{"compound": "H|Si3|F at −1% strain with 15×10¹² electrons per cm²", "method": "Quantum ESPRESSO (PBE, charged gate)", "electric-field-induced band gap shift [meV]": -52, "t_CET [nm]": 1.68}